{"formula": "amorphous silicon-selenium (33 at.% Si and 67 at.% Se)", "xc": "r²SCAN+rVV10", "remark": "a learned potential made the glass", "specific heat capacity in the harmonic approximation at 500 K [J/g·K]": 0.383, "specific heat capacity in the harmonic approximation at 600 K [J/g·K]": 0.388}
{"formula": "amorphous germanium-arsenic-tellurium-selenium (50 at.% Ge, 17 at.% As, 9 at.% Te and 24 at.% Se)", "xc": "r²SCAN+rVV10", "remark": "a learned potential made the glass; this method failed its lab check; its conductivities tend to be low", "thermal conductivity at 300 K from Allen-Feldman theory [W/(m K)]": 0.204, "thermal diffusivity D at T = 300 K [mm²/s]": 0.137}
{"formula": "amorphous IGTO (Sn:Ga:In = 39:37:24)", "xc": "r²SCAN+rVV10", "remark": "a learned potential made the glass", "density [g/cc]": 6.33}
{"formula": "amorphous Hf80Si15Al5 oxide", "xc": "r²SCAN+rVV10", "remark": "a learned potential made the glass", "density [g/cc]": 8.164, "elastic modulus (E) [GPa]": 133.150, "cation coordination number (mean)": 5.907, "mean nearest-neighbour bond distance [Å]": 2.043, "formation energy relative to the pure elements [eV/atom]": -3.574}